Simulation summary

When a free-standing 3 nm thick (100) film of NiAl [Pm-3m] (21 atomic layers, both faces Al-terminated, 300 K, current along [011]) is calculated with PBEsol on rescaled r2SCAN geometries (remark: not checked against measurements), the ballistic conductance per width is 39.1 G₀/nm, the ballistic conductance per cross-sectional area is 1.01 ×10¹⁵ S/m², the ratio to the bulk's ballistic conductance per area is 0.976 and the ratio to the bulk's conductivity (at the same constant relaxation time) is 0.966.